First-principles data

DD-RSH-CAM run on MgAl2O4 spinel, vanadium-for-Mg substitution finished: nearest-neighbour distance d_NN of V (neighbour: O), charge +3 = 1.69 Å, displacement of V from the lattice site in charge state +3 = 0.01 Å, nearest-neighbour distance d_NN of V (neighbour: O), charge +2 = 1.78 Å, displacement of V from the lattice site in charge state +2 = 0.00 Å, nearest-neighbour distance d_NN of V (neighbour: O), charge +1 = 1.90 Å, displacement of V from the lattice site in charge state +1 = 0.00 Å
DD-RSH-CAM run on zircon (ZrSiO4), vanadium-for-Si substitution finished: nearest-neighbour distance d_NN of V (neighbour: O), charge +1 = 1.67 Å, displacement of V from the lattice site in charge state +1 = 0.00 Å, nearest-neighbour distance d_NN of V (neighbour: O), charge 0 = 1.75 Å, displacement of V from the lattice site in charge state 0 = 0.00 Å, nearest-neighbour distance d_NN of V (neighbour: O), charge -1 = 1.83 Å, displacement of V from the lattice site in charge state -1 = 0.00 Å